DFT results

| formula | space group | case | method | remark | result |
|---|---|---|---|---|---|
| LuAlSi | Cmcm | (110) top surface, current in that plane and perpendicular to [1-10], single crystal with fully diffuse surfaces | r²SCAN + a Boltzmann size-effect model | not checked against measurements; its bulk resistivity comes from a calculation that missed its lab check | resistivity at 295 K for a film thickness of 5 nm 41.0 μΩ-cm; resistivity at 295 K for a film thickness of 10 nm 27.6 μΩ-cm; resistivity at 295 K for a film thickness of 20 nm 20.4 μΩ-cm |
| Ti<sub>5</sub>Si<sub>3</sub> | P6<sub>3</sub>/mcm | interstitial B (B<sub>i</sub>) diffusion, along [001], the fastest diffusion direction, p(B<sub>2</sub>H<sub>6</sub>) = p(H<sub>2</sub>) = 1 bar, assuming a dilute solution and no compound formation | r²SCAN+rVV10 + harmonic transition-state theory on rescaled r²SCAN geometries and vibrations | not checked against measurements; beyond the dilute limit, so only a formal value | log10 permeability in atoms/(m·s) at 100 °C 5.7; log10 permeability in atoms/(m·s) at 400 °C 15.5; log10 permeability in atoms/(m·s) at 800 °C 20.1 |
| bare, unpassivated (-111) surface of the monoclinic polymorph of ZrO<sub>2</sub> | - | Cl atom (in Cl3Si; bonded to Si) of the adsorbed product of the step SiCl3* → SiCl2* + Cl* (earlier: Si2Cl6 dissociates at its bond to SiCl3; SiCl3 = trichlorosilyl), surface coverage 0.75 nm⁻² | r²SCAN on r²SCAN+rVV10 geometries | the product may have lower forms | Bader charge on Cl in the ground state -0.74 e; Bader charge of Cl with the core hole (hole charge included) 0.01 e; core-hole-induced increase in the adsorbate's Bader electron count (overestimates CT) 0.22 |
| pristine In<sub>0.5</sub>Ga<sub>0.5</sub>As(110) | - | etch step COF2(g) → COF (on 1 As) + F (on 1 In) (COF2 breaking its C-F bond), 1.46 nm² supercell | r²SCAN+rVV10 | the alloy is an ordered stand-in | shift in the cell's outward dipole moment in the adsorbed-product state, referenced to the surface before the step -0.27 e Å |
| 2H-WS2 | P63/mmc | Mo on W's site next to interstitial H, 2H polytype, at the measured lattice, charge +1, Cs symmetry, local vibrational mode: the 3rd highest of 5 | r²SCAN | - | change in harmonic wavenumber upon deuteration at the defect's H site -202.6 1/cm; harmonic isotopic frequency ratio ω_H/ω<sub>D</sub> (D substituted for the H atom of the defect) 1.373 |
| diamond cubic Si | - | Sb–C defect pair (Sb<sub>Si</sub>–C<sub>i</sub>), most stable configuration of each charge state | r²SCAN | - | lowest principal value of the force dipole tensor at defect charge q = +1, Fermi level at the top of the valence band (positive when it dilates the crystal) 3.6 eV; median eigenvalue of P<sub>ij</sub> for q = +1 and E<sub>F</sub> = E<sub>v</sub> (positive = lattice expansion) 11.5 eV; maximum principal elastic dipole, charge +1, E<sub>F</sub> − E<sub>VBM</sub> = 0 (positive for expansion) 22.6 eV |
| α-cristobalite SiO<sub>2</sub>(101) with a single-silanol density of 4.9 nm⁻² | - | band of the O-H stretch of weakly hydrogen-bonded OH bonded to Si (the lower in wavenumber of 2 such; one mode per cell) at the reacting site before the step O-Hf(C5H5)2Cl* + H2O → O-Hf(C5H5)2(OH)* + HCl (earlier: HfCp2Cl2 binds at O-H and loses Cl as HCl), 1.6 nm² supercell | rev-vdW-DF2 | not checked against measurements | infrared intensity per cell for polarization perpendicular to the surface 100 km/mol |
| hydroxylated wurtzite ZnO(10-10), with 3.0 terminal OH, 3.0 bridging OH and 3.0 H2O per nm² | - | Hf atom (in C9H24HfN3; bonded to 3 N, and to 2 O of the surface) of the adsorbed product of the step O-H* + Hf(NEtMe)4 → O-Hf(NEtMe)3* + HNEtMe, coverage 0.75 per nm² | HSE06 ΔSCF on r²SCAN+rVV10 geometries | its lab check passed, but had no case like this; its calibration, in a metal, may not carry over; the product may have lower forms; less sure for a transition metal in a compound | Hf 4f7/2 binding energy (referenced to the vacuum level of the adsorbate-free surface, calibrated to one measured line) 19.94 eV |